When a single tungsten adatom on copper (100) subjected to 1.5% in-plane biaxial compression is calculated with transition-state theory on r2SCAN+rVV10 (remark: not checked against measurements; functionals disagree on its spin; the prefactor is assumed, and may be tenfold off), the rate constant kex(25 °C) per path for exchange with a surface atom is 0.0063 s⁻¹, the rate constant kex(100 °C) per path for exchange with a surface atom is 5.4 s⁻¹, the rate constant kex(250 °C) per path for exchange with a surface atom is 12000 s⁻¹ and the rate constant kex(400 °C) per path for exchange with a surface atom is 840000 s⁻¹.